Relaxed structures from a DFT study of these cases:
- an O vacancy with 2 N in place of 2 O beside it near the interface of orthorhombic Hf0.5Zr0.5O2(100) on amorphous SiO2
- an O vacancy near the interface of orthorhombic Hf0.5Zr0.5O2(100) on amorphous SiO2

They can include metastable forms and reference structures, such as a clean host or a free molecule. Learned potentials proposed many of the starting structures, and made any amorphous part.

A periodic cell (Hf25N2O171Si37Zr25, charge -1, net moment 1 μB), relaxed in r2SCAN:
260
Lattice="11.3069 0 0 0.0483 11.343 0 0 0 25.8547" pbc="T T T"
O 9.671 7.946 0.002
O 11.19 10.221 0.028
O 2.858 5.968 0.141
O 6.733 1 0.173
O 4.933 7.615 0.223
O 7.252 8.8 0.24
O 9.304 1.813 0.256
O 0.335 6.74 0.302
O 4.869 4.059 0.394
O 2.438 10.887 0.37
Zr 9.112 4.063 0.932
Zr 2.413 1.792 0.954
Hf 1.085 4.935 0.966
Hf 3.542 9.277 1.096
Zr 11.284 8.558 1.192
Zr 4.634 5.793 1.278
Zr 6.838 10.634 1.308
Hf 10.461 0.558 1.439
Hf 5.902 2.718 1.357
Hf 8.216 7.346 1.388
O 8.804 10.686 1.738
O 4.248 1.528 1.771
O 10.916 3.618 1.809
O 6.59 6.136 1.835
O 1.849 8.394 1.878
O 2.026 3.345 2.432
O 7.69 3.252 2.413
O 5.308 10.026 2.428
O 0.94 1.021 2.458
O 8.895 5.546 2.549
O 9.901 7.865 2.547
O 3.194 5.522 2.633
O 4.15 7.857 2.652
O 11.026 10.182 2.709
O 6.477 0.959 2.761
O 0.697 6.06 2.902
O 7.476 8.643 2.936
O 5.29 3.965 2.988
O 3.003 10.656 3.025
O 9.784 1.559 3.101
Zr 4.593 0.445 3.637
Zr 0.265 2.778 3.625
Zr 7.069 5.041 3.633
Zr 2.419 7.28 3.625
Zr 9.268 9.63 3.74
Hf 7.958 1.743 4.035
Hf 3.434 4.014 4.001
Hf 10.307 6.231 3.998
Hf 5.639 8.539 3.969
Hf 1.251 10.822 4.011
O 5.828 6.474 4.431
O 3.503 1.926 4.45
O 10.331 4.17 4.489
O 1.234 8.737 4.493
O 8.103 11.034 4.542
O 0.509 1.216 5.045
O 7.3 3.482 5.047
O 9.573 8.019 5.027
O 2.773 5.749 5.087
O 5.061 10.288 5.063
O 1.682 3.494 5.19
O 8.476 5.746 5.17
O 3.937 8.033 5.25
O 6.205 1.221 5.358
O 10.722 10.308 5.352
O 6.972 8.759 5.631
O 4.688 4.17 5.698
O 0.21 6.473 5.669
O 2.485 11.021 5.72
O 9.18 1.924 5.763
Zr 2.317 1.744 6.305
Zr 9.102 3.992 6.293
Zr 4.599 6.285 6.257
Zr 0.076 8.562 6.314
Zr 6.854 10.825 6.32
Hf 8.134 7.347 6.535
Hf 1.395 5.075 6.61
Hf 3.657 9.647 6.649
Hf 10.353 0.55 6.721
Hf 5.844 2.793 6.687
O 10.964 3.947 7.12
O 6.446 6.143 7.051
O 1.936 8.519 7.124
O 4.152 1.634 7.192
O 8.654 10.762 7.237
O 0.848 1.062 7.63
O 3.173 5.604 7.649
O 9.887 7.868 7.586
O 7.619 3.357 7.719
O 5.43 10.171 7.731
O 2.015 3.352 7.847
O 8.787 5.609 7.777
O 4.323 7.917 7.821
O 10.98 10.181 8.036
O 6.516 1.093 8.057
O 7.501 8.454 8.208
O 0.796 6.227 8.273
O 9.742 1.741 8.419
O 5.256 3.921 8.397
O 3.074 10.698 8.427
Zr 0.184 2.843 8.899
Zr 6.972 5.153 8.883
Zr 2.556 7.377 8.852
Zr 9.063 9.635 8.992
Zr 4.752 0.575 9.113
Hf 10.26 6.317 9.088
Hf 3.445 3.99 9.29
Hf 5.713 8.655 9.266
Hf 1.24 10.744 9.305
Hf 7.89 1.9 9.445
O 5.738 6.565 9.64
O 10.252 4.276 9.742
O 1.307 8.681 9.706
O 3.524 1.993 9.871
O 0.525 1.181 10.145
O 9.765 8.064 10.135
O 8.508 11.307 10.104
O 2.764 5.779 10.219
O 8.434 5.962 10.332
O 7.275 3.697 10.436
O 5.204 10.339 10.436
O 1.574 3.506 10.462
O 3.95 8.143 10.477
O 7.405 9.059 10.58
O 6.168 1.389 10.684
O 11.007 10.235 10.816
O 0.041 6.396 10.911
O 4.635 4.286 11.065
O 2.522 11.028 11.096
O 9.124 2.242 11.203
Zr 4.492 6.378 11.439
Zr 9.059 4.301 11.509
Zr 0.271 8.363 11.537
Hf 10.265 0.632 11.586
Zr 2.207 1.707 11.621
Hf 8.336 7.586 11.64
Hf 1.337 5.13 11.811
Zr 6.934 10.858 11.83
O 6.456 6.629 12.071
Hf 3.596 9.661 12.177
Hf 5.82 3.05 12.255
O 2.014 8.455 12.289
O 10.861 3.977 12.452
N 0.421 1.365 12.748
O 4.009 1.551 12.742
O 2.978 6.037 12.768
O 9.832 8.434 12.76
O 8.871 5.977 12.954
O 9.234 10.918 12.981
N 1.973 3.489 13.13
O 4.66 7.932 13.143
O 7.262 8.747 13.144
O 7.409 4.062 13.223
O 5.208 10.616 13.19
O 6.448 1.373 13.34
Si 0.384 2.901 13.399
Si 6.199 7.581 13.426
O 0.678 6.21 13.49
O 4.662 3.855 13.749
Si 4.999 0.767 13.809
Si 9.851 9.67 13.836
O 2.749 10.28 13.956
Si 7.864 5.391 14.109
O 0.158 9.638 14.133
Si 2.114 6.456 14.165
Si 3.139 3.864 14.334
O 6.702 6.494 14.548
Si 1.687 9.416 14.782
O 11.063 2.985 14.866
O 2.175 7.863 14.92
O 2.723 5.268 15.099
O 8.973 9.528 15.175
O 4.749 0.976 15.411
O 2.869 2.719 15.487
O 8.673 5.146 15.494
O 0.136 0.518 15.927
Si 10.967 2.03 16.138
Si 4.07 2.129 16.362
O 1.542 9.792 16.374
O 9.4 1.934 16.528
O 9.642 7.43 16.522
O 5.037 3.42 16.643
Si 9.156 8.966 16.675
Si 9.392 5.855 16.771
Si 0.399 10.699 17.038
O 10.758 5.077 17.14
O 0.504 2.714 17.339
O 10.331 9.86 17.349
O 7.459 3.303 17.485
O 7.743 9.076 17.499
O 3.619 1.606 17.848
Si 8.664 2.346 17.893
Si 5.985 3.766 17.891
O 8.562 5.729 18.137
Si 11.08 3.873 18.185
O 6.028 5.33 18.347
O 0.765 0.056 18.444
O 8.108 1.017 18.613
O 9.729 3.181 18.803
Si 7.052 8.945 18.98
O 5.526 2.831 19.128
Si 7.34 5.919 19.141
O 5.425 9.022 19.185
Si 4.196 1.936 19.34
O 0.729 4.346 19.367
O 7.374 7.473 19.545
O 1.286 6.925 19.69
Si 8.431 0.164 19.942
O 7.697 10.1 19.905
Si 0.293 10.978 19.919
O 0.536 9.397 19.985
O 4.612 0.562 20.068
O 10.042 11.259 20.079
O 3.268 2.719 20.435
Si 1.194 5.469 20.394
O 3.043 8.775 20.444
O 7.514 5.074 20.504
Si 1.506 8.274 20.561
Si 4.652 8.802 20.616
O 2.66 5.167 20.973
O 0.981 0.424 21.109
O 7.998 1.043 21.202
O 5.094 4.393 21.283
O 5.137 7.452 21.368
Si 3.572 3.951 21.48
Si 4.658 0.193 21.651
O 0.179 5.546 21.655
O 5.076 9.975 21.652
Si 6.6 4.65 21.769
O 0.979 7.995 22.075
O 3.247 0.413 22.349
Si 7.224 1.699 22.424
O 7.223 3.304 22.379
Si 1.674 0.64 22.543
O 5.724 1.105 22.452
Si 0.422 6.652 22.822
O 6.517 5.831 22.874
Si 5.439 7.043 22.909
O 1.381 2.119 23.136
O 3.351 3.684 23.064
O 4.079 6.655 23.666
O 10.371 6.75 23.679
O 6.116 8.271 23.738
O 1.219 10.905 23.658
O 8.042 1.327 23.774
O 1.603 6.249 23.826
Si 2.489 2.823 24.14
Si 2.812 6.935 24.672
O 3.292 1.691 24.948
O 2.653 8.462 25.17
Si 7.915 1.836 25.282
Si 10.18 6.402 25.269
Si 5.854 8.665 25.267
Si 1.135 11.063 25.253
O 1.857 3.546 25.494
O 10.684 4.758 25.515
O 7.429 3.342 25.629
O 5.189 10.084 25.676
O 0.583 1.185 25.778
O 8.631 5.849 25.797

A periodic cell (Hf25N2O171Si37Zr25, charge -1, net moment 1 μB), relaxed in r2SCAN:
260
Lattice="11.3069 0 0 0.0483 11.343 0 0 0 25.8547" pbc="T T T"
O 11.182 10.274 0.025
O 6.726 1.076 0.138
O 2.871 6.012 0.147
O 4.939 7.662 0.235
O 9.305 1.886 0.268
O 0.347 6.789 0.293
O 7.263 8.852 0.25
O 4.879 4.133 0.378
O 2.44 10.927 0.367
Zr 9.106 4.132 0.942
Hf 1.092 4.983 0.944
Zr 2.413 1.854 0.955
Hf 3.555 9.318 1.072
Zr 11.292 8.611 1.186
Hf 5.907 2.792 1.343
Zr 4.64 5.844 1.296
Zr 6.832 10.71 1.27
Hf 10.462 0.621 1.436
Hf 8.228 7.409 1.395
O 8.797 10.752 1.724
O 4.248 1.611 1.761
O 10.911 3.699 1.815
O 6.594 6.206 1.839
O 1.861 8.451 1.863
O 7.683 3.336 2.411
O 2.022 3.433 2.417
O 5.317 10.101 2.398
O 0.935 1.109 2.458
O 8.892 5.627 2.575
O 9.907 7.943 2.552
O 6.479 1.043 2.718
O 3.193 5.606 2.655
O 4.153 7.939 2.668
O 11.038 10.25 2.675
O 0.691 6.144 2.922
O 5.28 4.055 2.978
O 7.48 8.684 2.956
O 3.008 10.739 3.013
O 9.782 1.634 3.096
Zr 4.6 0.531 3.619
Zr 0.256 2.878 3.619
Zr 7.056 5.141 3.65
Zr 2.417 7.351 3.63
Zr 9.267 9.716 3.726
Hf 7.945 1.832 4.012
Hf 3.424 4.106 4.02
Hf 10.302 6.323 4.021
Hf 5.65 8.611 3.972
Hf 1.257 10.905 3.985
O 3.479 2.012 4.431
O 10.318 4.259 4.497
O 5.818 6.549 4.454
O 1.243 8.819 4.488
O 8.071 11.119 4.49
O 0.501 1.311 5.039
O 7.289 3.581 5.048
O 5.054 10.362 5.025
O 2.748 5.844 5.122
O 9.567 8.118 5.056
O 1.667 3.592 5.206
O 8.464 5.855 5.222
O 6.164 1.324 5.293
O 3.951 8.104 5.279
O 10.716 10.41 5.251
O 9.155 2.031 5.745
O 4.676 4.279 5.703
O 0.177 6.546 5.713
O 6.955 8.831 5.67
O 2.465 11.104 5.713
Zr 2.306 1.84 6.285
Zr 9.098 4.112 6.308
Zr 4.565 6.372 6.305
Zr 0.069 8.67 6.288
Zr 6.836 10.924 6.293
Hf 10.365 0.65 6.614
Hf 8.117 7.457 6.61
Hf 3.64 9.706 6.635
Hf 5.87 2.899 6.652
Hf 1.369 5.173 6.667
O 10.945 4.001 7.147
O 6.422 6.257 7.112
O 1.928 8.547 7.114
O 8.687 10.826 7.105
O 4.132 1.771 7.154
O 0.829 1.175 7.639
O 9.891 7.991 7.648
O 7.634 3.465 7.716
O 3.147 5.691 7.697
O 5.399 10.258 7.654
O 11.055 10.259 7.814
O 6.504 1.208 7.916
O 2.002 3.428 7.876
O 8.79 5.728 7.859
O 4.259 8.019 7.914
O 7.49 8.545 8.344
O 9.754 1.752 8.401
O 5.261 3.978 8.409
O 0.753 6.299 8.361
O 3.036 10.837 8.367
Zr 0.177 2.905 8.922
Zr 6.949 5.272 8.937
Zr 2.478 7.499 8.92
Zr 9.191 9.786 8.89
Zr 4.731 0.667 8.971
Hf 10.208 6.501 9.224
Hf 1.205 10.92 9.2
Hf 7.92 1.925 9.339
Hf 3.463 4.04 9.314
Hf 5.69 8.716 9.346
O 1.192 8.853 9.645
O 5.659 6.612 9.736
O 10.368 4.418 9.828
O 8.051 11.231 9.77
O 3.477 1.983 9.926
O 0.541 1.306 10.242
O 2.744 5.845 10.246
O 9.596 8.223 10.259
O 5.124 10.488 10.253
O 10.637 10.505 10.316
O 7.287 3.751 10.397
O 8.427 6.016 10.421
O 1.605 3.579 10.458
O 6.156 1.506 10.589
O 3.898 8.234 10.655
O 6.987 8.917 10.998
O 9.145 2.247 11.094
O 4.606 4.297 11.095
O 11.324 6.605 11.064
O 2.186 10.895 11.124
Zr 9.061 4.284 11.482
Zr 4.415 6.426 11.545
Zr 0.11 8.845 11.499
Hf 1.24 5.177 11.608
Zr 6.774 10.966 11.65
Hf 10.235 0.529 11.744
Zr 2.163 1.673 11.651
Hf 8.249 7.58 11.903
Hf 5.968 3.038 12.073
O 6.383 6.313 12.19
O 1.801 8.377 12.32
Hf 3.274 9.672 12.38
O 8.515 11.218 12.404
O 10.892 4.047 12.485
O 2.637 5.974 12.845
O 9.878 8.298 12.914
O 3.459 0.739 13.003
O 8.829 5.811 13.018
N 11.085 10.512 12.971
O 6.092 1.218 13.082
O 5.242 10.288 13.133
N 1.953 3.278 13.173
O 7.556 3.759 13.224
O 4.595 7.519 13.378
O 4.659 3.3 13.558
O 7.285 8.194 13.614
Si 6.128 7.109 13.651
Si 4.856 0.416 13.793
Si 0.452 3.716 13.825
Si 10.354 9.438 14.03
Si 7.904 5.089 14.163
Si 3.253 3.433 14.295
O 2.747 9.754 14.325
O 0.718 5.257 14.4
Si 2.23 5.966 14.46
O 11.026 2.596 14.693
O 6.571 5.896 14.677
O 0.23 8.726 14.891
O 3.209 4.862 15.094
O 9.168 9.676 15.135
O 2.3 7.309 15.304
Si 1.802 8.867 15.261
O 4.841 0.637 15.419
O 2.942 2.334 15.466
O 8.829 4.927 15.488
O 0.371 0.281 15.962
Si 11.09 1.773 16.085
Si 4.165 1.799 16.361
O 9.47 7.371 16.447
O 9.544 1.615 16.528
O 5.141 3.098 16.56
Si 9.173 8.972 16.599
Si 9.441 5.785 16.738
O 1.716 9.51 16.781
O 10.86 5.091 17.115
O 0.589 2.699 17.153
Si 0.493 10.504 17.157
O 7.562 3.055 17.393
O 7.742 9.155 17.405
O 10.385 9.713 17.412
Si 8.79 2.143 17.846
Si 6.086 3.534 17.79
O 3.706 1.377 17.874
Si 11.164 3.812 18.077
O 8.639 5.544 18.107
O 6.106 5.111 18.191
O 0.691 0.06 18.497
O 8.245 0.87 18.659
O 9.845 3.059 18.682
Si 7.07 8.902 18.879
Si 7.353 5.792 19.014
O 5.61 2.683 19.082
O 5.46 9.038 19.189
Si 4.274 1.813 19.347
O 0.769 4.274 19.308
O 7.321 7.368 19.277
O 1.31 6.867 19.666
O 7.785 9.935 19.9
Si 8.482 0.015 20.002
O 0.65 9.37 19.974
Si 0.323 10.935 19.986
O 4.689 0.486 20.146
O 10.079 11.127 20.277
O 3.328 2.647 20.39
O 7.509 5.071 20.449
Si 1.205 5.402 20.353
Si 1.572 8.207 20.544
O 3.118 8.673 20.453
Si 4.721 8.766 20.628
O 2.67 5.092 20.928
O 1.047 0.421 21.119
O 7.945 0.89 21.224
O 5.114 4.357 21.201
Si 3.604 3.894 21.428
O 5.25 7.419 21.36
O 0.209 5.494 21.636
Si 4.697 0.136 21.731
Si 6.611 4.612 21.709
O 5.097 9.912 21.718
O 1.019 7.942 22.049
O 7.241 3.248 22.274
O 3.28 0.382 22.404
Si 7.24 1.651 22.425
Si 1.709 0.644 22.562
O 5.746 1.054 22.55
Si 0.451 6.61 22.802
O 6.521 5.748 22.864
Si 5.49 7.003 22.912
O 3.405 3.66 23.025
O 1.417 2.133 23.129
O 4.103 6.671 23.653
O 10.4 6.753 23.66
O 1.213 10.927 23.669
O 8.1 1.377 23.774
O 1.628 6.228 23.824
O 6.189 8.206 23.762
Si 2.52 2.852 24.126
Si 2.83 6.954 24.657
O 3.311 1.734 24.962
O 2.669 8.485 25.144
Si 7.929 1.906 25.271
Si 10.193 6.449 25.259
Si 5.878 8.683 25.259
Si 1.132 11.107 25.26
O 1.871 3.596 25.467
O 10.686 4.803 25.512
O 7.44 3.412 25.615
O 5.205 10.113 25.623
O 0.587 1.235 25.777
O 8.64 5.907 25.805
O 9.685 7.993 25.844

A periodic cell (Hf25N2O171Si37Zr25, charge -2), relaxed in r2SCAN:
260
Lattice="11.3069 0 0 0.0483 11.343 0 0 0 25.8547" pbc="T T T"
O 9.677 8.001 0.007
O 11.191 10.27 0.019
O 6.734 1.062 0.153
O 2.863 6.013 0.163
O 4.929 7.659 0.229
O 9.308 1.878 0.264
O 0.332 6.787 0.312
O 7.255 8.845 0.252
O 4.875 4.118 0.387
O 2.44 10.932 0.366
Zr 9.111 4.122 0.941
Zr 2.418 1.846 0.951
Hf 1.085 4.977 0.954
Hf 3.551 9.331 1.102
Zr 11.3 8.614 1.19
Zr 4.646 5.841 1.294
Zr 6.845 10.698 1.288
Hf 10.469 0.616 1.433
Hf 5.908 2.781 1.354
Hf 8.23 7.404 1.403
O 8.809 10.741 1.723
O 4.256 1.587 1.756
O 10.918 3.673 1.804
O 6.6 6.197 1.838
O 1.861 8.445 1.881
O 0.951 1.086 2.446
O 7.697 3.316 2.412
O 2.033 3.416 2.413
O 5.328 10.083 2.413
O 8.904 5.612 2.56
O 9.922 7.926 2.554
O 6.486 1.024 2.739
O 3.217 5.586 2.657
O 4.162 7.922 2.658
O 11.04 10.243 2.689
O 0.709 6.109 2.907
O 5.299 4.03 2.98
O 7.494 8.687 2.951
O 3.02 10.713 3.002
O 9.793 1.617 3.091
Zr 4.61 0.506 3.632
Zr 0.274 2.85 3.619
Zr 7.077 5.115 3.65
Zr 2.434 7.334 3.636
Zr 9.286 9.694 3.741
Hf 7.962 1.813 4.027
Hf 3.444 4.08 4.016
Hf 10.323 6.3 4.011
Hf 5.658 8.596 3.974
Hf 1.268 10.882 3.994
O 3.509 1.989 4.429
O 5.834 6.534 4.436
O 10.338 4.237 4.482
O 1.249 8.798 4.483
O 8.106 11.099 4.514
O 0.519 1.282 5.019
O 7.307 3.556 5.043
O 9.585 8.093 5.044
O 5.074 10.345 5.043
O 2.777 5.815 5.108
O 1.69 3.559 5.188
O 8.492 5.826 5.19
O 3.948 8.091 5.247
O 6.208 1.289 5.331
O 10.743 10.377 5.307
O 9.187 2.006 5.737
O 4.698 4.241 5.693
O 0.221 6.533 5.679
O 6.976 8.814 5.652
O 2.496 11.081 5.696
Zr 2.316 1.808 6.295
Zr 9.125 4.079 6.301
Zr 4.601 6.356 6.287
Zr 0.092 8.632 6.304
Zr 6.877 10.891 6.318
Hf 1.404 5.137 6.643
Hf 8.153 7.429 6.587
Hf 3.667 9.696 6.638
Hf 10.366 0.63 6.666
Hf 5.858 2.868 6.673
O 10.979 3.99 7.116
O 6.462 6.222 7.065
O 1.946 8.572 7.12
O 4.153 1.708 7.166
O 8.694 10.816 7.173
O 0.85 1.13 7.596
O 9.93 7.939 7.611
O 7.638 3.436 7.701
O 3.183 5.663 7.668
O 5.434 10.234 7.694
O 8.811 5.691 7.807
O 4.32 7.979 7.819
O 2.032 3.4 7.858
O 11.017 10.241 7.945
O 6.52 1.168 7.995
O 0.8 6.268 8.301
O 7.551 8.554 8.276
O 9.757 1.789 8.375
O 5.264 3.957 8.399
O 3.071 10.786 8.389
Zr 0.209 2.887 8.921
Zr 6.983 5.234 8.911
Zr 2.547 7.435 8.882
Zr 4.742 0.645 9.041
Zr 9.215 9.721 8.978
Hf 10.272 6.406 9.165
Hf 3.456 4.009 9.343
Hf 5.731 8.735 9.277
Hf 1.243 10.789 9.27
Hf 7.926 1.976 9.354
O 5.759 6.636 9.644
O 1.244 8.73 9.675
O 10.3 4.353 9.754
O 3.526 1.986 9.925
O 8.357 11.33 9.928
O 0.534 1.208 10.114
O 2.766 5.815 10.234
O 9.692 8.125 10.172
O 7.298 3.754 10.422
O 8.449 6.002 10.361
O 3.977 8.211 10.44
O 5.14 10.457 10.357
O 1.582 3.531 10.472
O 6.232 1.464 10.668
O 10.835 10.289 10.653
O 7.178 9.063 10.796
O 0.059 6.488 11.005
O 9.154 2.271 11.08
O 4.667 4.303 11.053
O 2.331 10.886 11.104
Zr 4.47 6.432 11.432
Zr 9.085 4.338 11.501
Hf 10.103 0.59 11.617
Zr 2.107 1.623 11.635
Zr 0.272 8.505 11.605
Hf 8.284 7.619 11.741
Zr 6.897 11.018 11.742
Hf 1.334 5.142 11.857
O 6.415 6.43 12.113
Hf 5.935 3.121 12.207
O 2.108 8.262 12.181
Hf 3.55 9.632 12.195
O 10.852 3.961 12.464
O 8.628 11.179 12.593
N 0.295 1.305 12.746
O 9.85 8.376 12.741
O 3.073 5.858 12.822
O 3.668 1.092 12.857
O 8.837 5.922 12.976
N 1.938 3.362 13.119
O 4.672 7.844 13.114
O 5.325 10.474 13.135
O 6.241 1.36 13.214
O 7.509 3.94 13.28
Si 0.329 2.842 13.402
O 7.306 8.434 13.377
Si 6.161 7.351 13.496
O 0.808 5.998 13.638
O 4.626 3.543 13.669
Si 4.904 0.599 13.785
O 0.385 9.112 13.991
O 2.841 10.042 14.042
Si 7.895 5.307 14.173
Si 3.133 3.619 14.313
Si 2.266 6.229 14.258
Si 10.253 8.15 14.42
O 6.566 6.202 14.598
Si 1.799 9.117 14.835
O 11.043 2.923 14.885
O 2.434 7.62 15.027
O 2.859 5.01 15.149
O 9.245 9.309 15.193
O 4.788 0.787 15.409
O 2.863 2.467 15.457
O 8.715 5.191 15.563
O 0.316 0.469 15.926
Si 11.032 1.942 16.147
Si 4.087 1.94 16.345
O 1.468 9.573 16.381
O 9.476 1.735 16.556
O 5.025 3.259 16.592
Si 9.131 9.04 16.766
Si 9.409 5.891 16.872
Si 0.433 10.625 17.028
O 9.454 7.486 17.11
O 10.8 5.108 17.182
O 0.523 2.706 17.336
O 7.458 3.128 17.366
O 10.3 9.969 17.441
O 7.657 9.333 17.461
Si 6.006 3.636 17.809
O 3.655 1.458 17.853
Si 8.681 2.228 17.859
Si 11.063 3.849 18.177
O 8.567 5.449 18.186
O 6.028 5.2 18.26
O 0.928 11.315 18.429
O 8.088 0.952 18.649
O 9.725 3.099 18.758
Si 7.042 8.986 18.931
O 5.551 2.75 19.089
Si 7.309 5.85 19.06
O 5.431 9.097 19.237
Si 4.223 1.864 19.329
O 7.317 7.439 19.273
O 0.667 4.3 19.412
O 1.267 6.898 19.705
Si 0.345 10.958 19.895
Si 8.475 0.101 19.959
O 0.537 9.373 20.022
O 7.785 10.005 19.961
O 4.647 0.527 20.117
O 10.104 11.295 20.062
O 3.276 2.679 20.392
Si 1.164 5.438 20.401
O 7.447 5.164 20.514
O 3.058 8.733 20.455
Si 1.515 8.247 20.57
Si 4.664 8.808 20.649
O 2.643 5.128 20.944
O 1.041 0.41 21.085
O 8.034 0.959 21.239
O 5.079 4.358 21.244
Si 3.561 3.914 21.437
O 5.19 7.455 21.375
Si 4.675 0.187 21.704
O 0.183 5.532 21.691
O 5.038 9.957 21.734
Si 6.568 4.645 21.753
O 1.013 7.978 22.093
O 7.235 3.29 22.3
O 3.269 0.465 22.39
Si 7.257 1.688 22.414
Si 1.685 0.658 22.533
O 5.762 1.084 22.493
Si 0.431 6.651 22.841
O 6.459 5.775 22.911
Si 5.443 7.039 22.925
O 3.348 3.676 23.031
O 1.366 2.136 23.122
O 4.057 6.708 23.663
O 10.375 6.792 23.685
O 1.223 10.931 23.654
O 8.084 1.387 23.777
O 6.152 8.246 23.759
O 1.596 6.25 23.865
Si 2.475 2.847 24.122
Si 2.804 6.972 24.689
O 3.283 1.729 24.943
O 2.638 8.5 25.178
Si 1.139 11.107 25.247
Si 7.926 1.9 25.278
Si 10.18 6.454 25.276
Si 5.864 8.693 25.27
O 1.853 3.591 25.471
O 10.68 4.807 25.512
O 7.436 3.405 25.624
O 5.197 10.119 25.65
O 0.586 1.231 25.767
O 8.633 5.906 25.807
